DFT results

r2SCAN meta-GGA gives monoclinic Ca2Mn2Ge2N (space group C2/m) a volume scaling exponent of the magnetic moment of 0.75 and a modulus of hydrostatic compression of 71.3 GPa.